GaIr2Sr2Si (space group P4mm) | DFT-PBEsol | average volume per atom 22.5 Å³/atom
Sc2GeTe (space group P63/mmc), +1.2% uniaxial strain along [11-20] | MACE-MPA-0 (machine-learned potential) | average volume per atom 23.6 Å³/atom